According to r²SCAN+rVV10, Sr8ON4 [F-43m] has a nearest neighbours (Sr–O) of 2.52 Å and a nearest neighbours (Sr–N) of 2.55 Å.

At the DFT-r2SCAN level, Sc2Mg2AgAu2Zn [P-4m2] shows an interband ε2 (3 eV) of 9.3 and an interband ε2 (5 eV) of 8.0.

At the DFT-r2SCAN level, Ba2AgAu4In3 [P-4m2] shows a states at the Fermi level per eV per atom of its element (Ba 5d) of 0.61, a states at the Fermi level per eV per atom of its element (Ag 4d) of 0.040, a states at the Fermi level per eV per atom of its element (Au 5d) of 0.083, a states at the Fermi level per eV per atom of its element (In 5s) of 0.058 and a states at the Fermi level per eV per atom of its element (In 5p) of 0.85.

According to DFT-r2SCAN, Sc2Ru5ZnB2 [P4/mbm] has a volume of 13 Å³/atom.

At the r²SCAN+rVV10 level, Ta3WTe2S6 [Imm2] shows an energy of formation of -0.9 eV/atom.

At the r²SCAN+rVV10 level, CsCdRuBr6 [C2] shows a net moment of 0.1 μB/atom.

According to DFT-r2SCAN, Er3NiAl3Ge2 [P-62m] has an absorption of a small sphere in water (400 to 700 nm) of 11 μm²/μm³ and an absorption of a small sphere in water (700 to 1350 nm) of 4.2 μm²/μm³.

At the DFT-r2SCAN level, Hf3Cu4Zn2 [C2/m] shows an electrons per atom (filled shells, Hf 5d) of 3.5, a band centre from the Fermi level (filled shells, Hf 5d) of -2.39 eV, an electrons per atom (filled shells, Cu 3d) of 9.7, a band centre from the Fermi level (filled shells, Cu 3d) of -3.47 eV, an electrons per atom (filled shells, Zn 3d) of 9.9 and a band centre from the Fermi level (filled shells, Zn 3d) of -7.55 eV.